DFT results

| Formula | Space group | Case | Method | Remark | Result |
|---|---|---|---|---|---|
| AlYO3 perovskite | - | P_O defect (4-fold site), 4.17% P doping | LDA | - | net spin magnetization integrated over the cell 1.002 μB; highest spin magnetic moment among all atomic sites 0.291 μB |
| Pt3V2 | I4/mmm, tetragonal | - | MACE-MPA-0 (machine-learned potential) | without LO-TO splitting | highest Γ-point phonon frequency 266 cm-1 |
| CuMg2TeO6 | P1, triclinic | neutral V_Mg defect (6-fold site), supercell size: 30 atoms, reference: pure elements | MACE-MPA-0 (machine-learned potential) | doubtful | formation energy E_f 7.13 eV |
| BaAuAgGe2 | I-4m2 | - | HSE | - | near-Fermi-level density of states (DOS, window half-width ≈ 0.2 eV) 0.305 states/eV per atom |
| Cu3Pd (10-10) surface | P63/mmc, hexagonal | 9.0 Å slab | MEAM (force field) | - | γ_surf 1.54 J m⁻² |
| In7GaSe4S4 | P3m1 | Sb substituting for S (site 2 of 4), 1 in 12 | HSE06+D3(BJ) | doubtful: it includes the strain energy of another functional's geometry | substitutional energy 2.78 eV |
| CuY8Se7 | I4/mmm, tetragonal | Te_Se defect (site 2 of 2), substitution level 1/14 | GGA-PBEsol | - | near-Fermi-level density of states (DOS, window half-width ≈ 0.4 eV) 0.484 states/eV per atom |
| BiAgSF2 (100) surface | Cmcm, orthorhombic | 7.6 Å slab | SG4 | doubtful: the cells may differ in a second way, such as a distortion that only some of them made, so their differences needn't come from the stated change | calculated smallest direct gap 2.889 eV |
| Nb6Ta (100) surface | I4/mmm, tetragonal | 6.5 Å slab | GGA-PBEsol | doubtful: the cells may differ in a second way, such as a distortion that only some of them made, so their differences needn't come from the stated change | near-Fermi-level density of states (DOS, window half-width ≈ 0.2 eV) 1.326 states/eV per atom |
| AlBa2LiS4 (100) surface | P21/m, monoclinic | 13.7 Å slab | GGA-PBEsol | - | conduction band minimum below the vacuum level 3.39 eV |
| Sn3RhCa3 (001) surface | C2/m, monoclinic | 14.2 Å slab | HSE | - | near-Fermi-level density of states (DOS, window half-width ≈ 0.2 eV) 0.412 states/eV per atom |
| LaZnSi | I-4m2 | - | GGA-PBEsol | - | elastic stiffness coefficient c33 181.7 GPa; elastic stiffness coefficient c44 61.70 GPa; Poisson's ratio (Voigt–Reuss–Hill average) 0.212; speed of sound (longitudinal, polycrystalline) 5.202 km/s; transverse sound velocity v_t of the polycrystalline aggregate 3.145 km/s; elastic-constant Debye temperature T_D 371.9 K |